First-principles data

Within DFT-r2SCAN, K3CaIrO6 in R-3c is found to have a calculated insulating-spin bandgap of 0.98 eV.

Sr4CaMn2O6S2 in P-4m2 was studied in DFT-r2SCAN, where its calculated insulating-spin bandgap equals 2.86 eV.

Within r2SCAN+rVV10, Cs2 Mg1 Te6 U2 in C2/m, monoclinic is found to have a calculated insulating-spin bandgap of 2.13 eV.

Within DFT-r2SCAN, Cs1 F6 Pt1 in R$\bar{3}$m, rhombohedral is found to have a calculated insulating-spin bandgap of 3.54 eV.

Mn2 O7 Ra1 Y2 in I4/mmm, tetragonal was studied in r2SCAN+U, where its calculated insulating-spin bandgap equals 3.35 eV.

Within r2SCAN+rVV10, Rb3 S8 U3 V1 in R$\bar{3}$m, rhombohedral is found to have a calculated insulating-spin bandgap of 3.02 eV.

Within r2SCAN+rVV10, Ce2 Mg1 Rb3 S6 in C2/m, monoclinic is found to have a calculated insulating-spin bandgap of 2.45 eV.

Within DFT-r2SCAN, O5 Sc1 Sr2 Zn1 in Cmc2$_{1}$, orthorhombic is found to have a calculated insulating-spin bandgap of 4.26 eV.

Within r2SCAN+U+rVV10, Cl8 Fe2 Mg1 Tl1 in P$\bar{1}$, triclinic is found to have a calculated insulating-spin bandgap of 5.12 eV.

Within DFT-r2SCAN, Li4TaO5 in I4/m is found to have a calculated insulating-spin bandgap of 4.66 eV.

Lu$_{2}$Rh$_{2}$O$_{7}$ pyrochlore was studied in DFT-r2SCAN, where its calculated insulating-spin bandgap equals 2.14 eV.

NaPu2F8 in P-1 was studied in DFT-r2SCAN, where its calculated insulating-spin bandgap equals 5.78 eV.

Cu1 Mn2 O4 in Imma, orthorhombic was studied in r2SCAN+U, where its calculated insulating-spin bandgap equals 1.82 eV.

Within r2SCAN+rVV10, B4 Br23 Tb16 in C2/m, monoclinic (remark: 4f levels left out) is found to have a calculated insulating-spin bandgap of 0.12 eV.

Ag6 F12 Ni1 in R$\bar{3}$, rhombohedral was studied in r2SCAN+U, where its calculated insulating-spin bandgap equals 2.94 eV.

Within r2SCAN+rVV10, Rb3U2TiTe6 in C2/m is found to have a calculated insulating-spin bandgap of 1.96 eV.

Br6 Cu2 Fe1 in C2/c, monoclinic was studied in r2SCAN+U+rVV10, where its calculated insulating-spin bandgap equals 1.42 eV.

Within r2SCAN+rVV10, Am2 Cs1 Cu1 S4 in Cmcm, orthorhombic is found to have a calculated insulating-spin bandgap of 2.18 eV.

K1 O6 Rb3 in C2/c, monoclinic was studied in DFT-r2SCAN, where its calculated insulating-spin bandgap equals 3.94 eV.

Ag3 F8 Sn1 in C222, orthorhombic was studied in DFT-r2SCAN, where its calculated insulating-spin bandgap equals 2.10 eV.

Cl2 H1 Pa1 in P6$_{3}$/mmc, hexagonal was studied in r2SCAN+rVV10, where its calculated insulating-spin bandgap equals 4.99 eV.

Ag3FeO4 in I-42m was studied in r2SCAN+U, where its calculated insulating-spin bandgap equals 0.96 eV.

Within DFT-r2SCAN, Rb2Li2BaF7 in I4/mmm is found to have a calculated insulating-spin bandgap of 8.13 eV.

Cl6 Cs2 Cu2 Na1 in C2/m, monoclinic was studied in r2SCAN+rVV10, where its calculated insulating-spin bandgap equals 4.06 eV.

O6 Ru1 Sr2 Ta1 in Fm$\bar{3}$m, cubic was studied in DFT-r2SCAN, where its calculated insulating-spin bandgap equals 2.24 eV.

Br12 N1 Sc7 in R$\bar{3}$, rhombohedral was studied in r2SCAN+rVV10, where its calculated insulating-spin bandgap equals 0.31 eV.

V2MnCo3Ga2 in Pn-3m was studied in DFT-r2SCAN, where its calculated insulating-spin bandgap equals 0.45 eV.

Within r2SCAN+U, Ag2CrF6 in P42/mnm is found to have a calculated insulating-spin bandgap of 3.80 eV.

Cr9 O32 P8 in P$\bar{1}$, triclinic was studied in r2SCAN+U, where its calculated insulating-spin bandgap equals 2.44 eV.

Within r2SCAN+rVV10, Ce3 Mg1 Rb3 S8 in R$\bar{3}$m, rhombohedral is found to have a calculated insulating-spin bandgap of 1.92 eV.

Within r2SCAN+rVV10, K2 Np1 Pa1 Se4 in P2/m, monoclinic is found to have a calculated insulating-spin bandgap of 2.81 eV.

Cu1 Ni1 O6 Pu1 in P4$_{2}$nm, tetragonal was studied in r2SCAN+U, where its calculated insulating-spin bandgap equals 1.61 eV.